1. bare amorphous Al2O3 substrate, surface Al atom (bonded to 5 O; 2.2 Å below the surface's top heavy atom): r2SCAN ΔSCF on r2SCAN+rVV10 geometries (remark: one small patch, and a learned potential made the glass; its calibration, in a metal, may not carry over) aluminum 2p3/2 ionisation energy referred to the vacuum level and calibrated against one measured line 80.39 eV
2. (0001) surface of β-Si3N4 with NH2 and NH coverages of 6.0 and 6.0 nm⁻², Al atom (in C2H7AlN; bonded to N and C, and to 3 N of the surface) of the adsorbed product of the step N-AlEt2* + NH3 → N-AlEt(NH2)* + C2H6 (earlier: AlEt3 monomer binds at N-H and loses Et as C2H6), coverage 0.67 × 10¹⁴ cm⁻²: PBEsol ΔSCF on r2SCAN+rVV10 geometries (remark: its lab check passed, but had no case like this; its calibration, in a metal, may not carry over; the product may have lower forms) EB(Al 2p3/2) (adsorbate-free surface E_vac = 0, calibrated to one experimental line) 76.82 eV